Q: What does HSE06 + spin-orbit coupling give for holes in LiAuF4 (space group C2/c) (remark: The holes are so heavy that they may hop rather than move in bands, which the calculation assumes)?
A: The thermopower S with 1e+18 carriers/cm³ at 900 K is 852 μV/K, the thermopower S with 1e+19 carriers/cm³ at 900 K is 654 μV/K, the thermopower S with 1e+20 carriers/cm³ at 900 K is 455 μV/K and the thermopower S with 1e+21 carriers/cm³ at 900 K is 256 μV/K.

Task: estimate the r2SCAN result for Ru7B3 (space group P63mc).
Answer: electron-phonon resistivity at 300 K 140 uOhm cm